DFT results

ordered Sr0.5Ca0.5YF5 (space group I4/mmm, no. 139)
functional: r2SCAN+rVV10
net magnetic moment: 0.00 μB/atom